Simulation summary

Task: estimate the r2SCAN+rVV10 on rescaled rev-vdW-DF2 geometries result for F out-diffusion at the Al/Ru-terminated RuAl(110) surface (least strongly bound atom of the F adlayer (5.3 nm⁻², 4 per cell), from its lowest-energy site within 2.15 Å below the surface to its lowest-energy adsorption site, other adatoms remaining on the surface) (remark: not checked against measurements; the slab may have a lower magnetic state).
Answer: ZPE-uncorrected overall barrier 0.00 eV

Q: What does ωB97M-V//r2SCAN+rVV10 give for the reaction O-H* + O-Hf(NEt2)3* → (O)2Hf(NEt2)2* + HNEt2 (later ligand exchange; following O-H* + Hf(NEt2)4 → O-Hf(NEt2)3* + HNEt2; the grafted Hf is bonded to two O of the surface) on hydroxylated monoclinic HfO2(-111) with 2.3×10¹⁴ cm⁻² terminal and 2.3×10¹⁴ cm⁻² bridging OH groups (cell cross-section 1.31 nm² parallel to the surface) (remark: r2SCAN+rVV10 missed its lab check on barriers; a higher saddle may lie on the way; the path ends above the lowest product, and the step's own rise may be far lower)?
A: The E_a,overall incl. desorption (largest energy increase from any state to a later one) is 1.43 eV.

Task: estimate the ωB97M-V//r2SCAN+rVV10 result for the reaction O-H* + O-SiMe2(NMe2)* → (O)2SiMe2* + HNMe2 (later ligand exchange; following O-H* + SiMe2(NMe2)2 → O-SiMe2(NMe2)* + HNMe2; the grafted Si is bonded to one O of the surface) on amorphous InGaZnO4 with 6.9 OH per nm² (1.16 nm² cell) (remark: r2SCAN+rVV10 missed its lab check on barriers; a higher saddle may lie on the way; may be largely strain; one patch of a glass that a learned potential made; other bonds change too; the path ends above the lowest product, and the step's own rise may be far lower; the saddle covers only part of the step).
Answer: E_a,overall incl. desorption (largest energy increase from any state to a later one) 1.17 eV

Task: estimate the rev-vdW-DF2//r2SCAN+rVV10 result for the etch step (*Ge)GeBr3 + Br(g) → *Ge• + GeBr4(g) (Br• breaking the last Ge-Ge back bond; once the site has reacted with 2 HBr) on (2×1)-reconstructed Ge(100) carrying one H on every dimer atom (simulation cell with a 1.28 nm² cross-section parallel to the surface) (remark: r2SCAN+rVV10 missed its lab check on barriers; a barrierless path may exist; a structure isn't fully relaxed; its electronic state is in doubt; semilocal DFT tends to lower or remove radicals' barriers).
Answer: E_a,overall (largest rise from any state to a later one, incl. desorption) 0.45 eV

Task: estimate the HSE06-D3(BJ)//r2SCAN+rVV10 result for the etch step (*Ge)2(*SiH)Ge• + F2(g) → (*Ge)2(*SiH)GeF + F(g) (the dangling bond taking F from F2) on Si0.5Ge0.5(100)-(2×1):H (one H per dimer atom) (computational cell spanning 1.22 nm² in the surface plane) (remark: this method missed its lab check on barriers; no saddle was found; one random arrangement of the alloy; other bonds change too; semilocal DFT tends to lower or remove radicals' barriers).
Answer: effective activation energy E_a,eff (largest rise from any state to any subsequent state, desorption included) 3.37 eV

Task: estimate the BEEF-vdW on rescaled rev-vdW-DF2 geometries result for inward diffusion of P at the Rh(100) surface (1.7 P atoms/nm², from its most stable site on the surface to that 2.15 to 4.3 Å deep) (remark: not checked against measurements; the saddle leads to a state with a displaced host atom).
Answer: ZPE-uncorrected overall barrier 3.18 eV

Q: What does BEEF-vdW on rescaled rev-vdW-DF2 geometries give for inward hopping of N at the Al termination of NiAl(100) (1.5 N/nm², most stable surface site → most stable subsurface site within the top 2.15 Å) (remark: not checked against measurements)?
A: The ZPE-uncorrected overall barrier is 2.40 eV.

Q: What does HSE06-D3(BJ)//r2SCAN+rVV10 give for the ligand transfer F* + Hacac → acac* + HF, which hands acac to the added Ga atom (originally bonded to 6 F) on GaF3(01-12) with one added GaF3 unit (2.01 nm² cell) (remark: r2SCAN+rVV10 missed its lab check on barriers; a bond has opened before the start, over an unknown barrier; a higher saddle may lie on the way; the barrier may be largely the molecule's release from another site; the product has a lower form)?
A: The E_a,overall (largest rise from any state to a later one, incl. desorption) is 1.38 eV.

Task: estimate the ωB97M-V//r2SCAN+rVV10 result for the ligand transfer F* + Zn(CH3)2 → CH3* + ZnF(CH3), which hands CH3 to a top In atom (originally bonded to 6 F) on (01-12) facet of InF3 (simulation cell with a 1.17 nm² cross-section parallel to the surface) (remark: r2SCAN+rVV10 missed its lab check on barriers; a barrierless path may exist; a lower path may exist; the product has a lower form; the saddle may be that of another motion).
Answer: E_a,overall (largest rise from any state to a later one, incl. desorption) 2.21 eV

Task: estimate the RPBE//r2SCAN+rVV10 result for the ligand transfer F* + SiBr4 → Br* + SiFBr3, which hands Br to a top Ga atom (originally bonded to 3 F and 2 O) on fluorinated β-Ga2O3 (010) surface with an F coverage of 11.6 nm⁻² (simulation cell with a 1.37 nm² cross-section parallel to the surface) (remark: r2SCAN+rVV10 missed its lab check on barriers; a more strongly bound state lies off this path; the saddle covers only part of the step; the surface is metastable, as it has a lower form).
Answer: E_a,overall (largest rise from any state to a later one, incl. desorption) 1.32 eV

Q: What does RPBE on rescaled rev-vdW-DF2 geometries give for inward hopping of B at the Sc termination of ScSi(010) (cell axes ordered c < a < b, 1.7 B/nm², inward from its most stable site on the surface to its most stable site up to 2.15 Å deep) (remark: not checked against measurements)?
A: The ZPE-uncorrected overall barrier is 0.48 eV.

Q: What does r2SCAN+rVV10 on rescaled rev-vdW-DF2 geometries give for chlorine ingress at the (0001) face of titanium (1.9 Cl/nm², most stable surface site → most stable subsurface site within the top 2.15 Å) (remark: not checked against measurements; magnetic, but relaxed without spin)?
A: The ZPE-uncorrected overall barrier is 3.38 eV.

Q: What does rev-vdW-DF2//r2SCAN+rVV10 give for the ligand transfer F* + Al(C2H5)3 → C2H5* + AlF(C2H5)2, which hands C2H5 to a top Zr atom (originally bonded to 6 F) on β-phase ZrF4(-111) (simulation cell with a 1.80 nm² cross-section parallel to the surface) (remark: r2SCAN+rVV10 missed its lab check on barriers; a higher saddle may lie on the way; a lower path may exist; a more strongly bound state lies off this path)?
A: The E_a,overall (largest rise from any state to a later one, incl. desorption) is 0.95 eV.

Q: What does rev-vdW-DF2 give for outward diffusion of N at the Si-terminated C49-TiSi2(021) surface (axes a < c < b, the most weakly bound atom of an adsorbed layer of 4.9 N atoms/nm² (4 per cell), with the others left on the surface, from its most stable site 2.37 to 4.73 Å deep to that up to 2.37 Å deep) (remark: not checked against measurements; the real surface would probably be partly covered by its own adatoms; a lower minimum on the inner side makes the barrier from there higher)?
A: The ZPE-uncorrected overall barrier is 1.46 eV, the ΔZPE‡ is -0.04 eV and the pre-exponential factor at 300 °C is 9.3e+12 s⁻¹.

Q: What does rev-vdW-DF2 give for fluorine ingress at the (10-10) face of ruthenium (1.4 F nm⁻², initial state: lowest-energy site ≤ 2.15 Å deep, final state: lowest-energy site 2.15–4.3 Å deep) (remark: not checked against measurements; a host atom moved far off its site)?
A: The ZPE-uncorrected overall barrier is 2.43 eV, the ΔZPE‡ is 0.02 eV and the pre-exponential factor at 300 °C is 2.5e+12 s⁻¹.

Q: What does ωB97M-V//r2SCAN+rVV10 give for the etch step *PH2 + *PH → *P + PH3(g) (PH3 forming from PH2 and a neighbouring PH; once the site has reacted with 3 HF) on InP (110) surface, no adsorbates (simulation cell with a 1.47 nm² cross-section parallel to the surface) (remark: not checked against measurements; a better way to the gas may need less; a higher saddle may lie on the way; the initial surface may have a lower form; the reference surface relaxed to a lower form; the saddle covers only a later part of the step)?
A: The E_a,overall (largest rise from any state to a later one, incl. desorption) is 2.12 eV.

Q: What does RPBE on rescaled rev-vdW-DF2 geometries give for oxygen ingress at the (111) face of platinum (O coverage 14.8 nm⁻² (7 per cell), least strongly bound atom, lowest-energy subsurface site at depth ≤ 2.15 Å → lowest-energy site at depth 2.15–4.3 Å, others stay on the surface) (remark: not checked against measurements; a host atom moved far off its site; metastable, as a structure with a displaced host atom lies lower; the saddle leads to a state with a displaced host atom)?
A: The ZPE-uncorrected overall barrier is 1.61 eV.

Q: What does RPBE on rescaled rev-vdW-DF2 geometries give for outward diffusion of F at the Mo(111) surface (the most weakly bound atom of an adsorbed layer of 9.7 F atoms/nm² (5 per cell), with the others left on the surface, from its most stable site 2.15 to 4.3 Å deep to that up to 2.15 Å deep) (remark: not checked against measurements; metastable, as a structure with another adatom moved lies lower)?
A: The ZPE-uncorrected overall barrier is 0.22 eV.

Task: estimate the BEEF-vdW on rescaled rev-vdW-DF2 geometries result for out-diffusion of sulfur at the (110) face of tantalum (1.6 S atoms/nm², from the most stable subsurface site within 2.15 Å of the surface to the most stable surface site) (remark: not checked against measurements; a host atom moved far off its site; the saddle leads to a state with a displaced host atom).
Answer: ZPE-uncorrected overall barrier 0.21 eV

Task: estimate the BEEF-vdW on rescaled rev-vdW-DF2 geometries result for boron ingress at the (110) face of tungsten (1.8 B/nm², most stable surface site → most stable subsurface site within the top 2.15 Å) (remark: not checked against measurements; a lower route may have been missed).
Answer: ZPE-uncorrected overall barrier 2.65 eV

Task: estimate the r2SCAN+rVV10 on rescaled rev-vdW-DF2 geometries result for inward diffusion of F at the Ru/Si-terminated CsCl-type RuSi(110) surface (1.4 F atoms/nm², from its most stable site up to 2.15 Å deep to that 2.15 to 4.3 Å deep) (remark: not checked against measurements; the shallow and deep sites lie at nearly one depth; a host atom moved far off its site; metastable, as a structure with a displaced host atom lies lower).
Answer: ZPE-uncorrected overall barrier 0.05 eV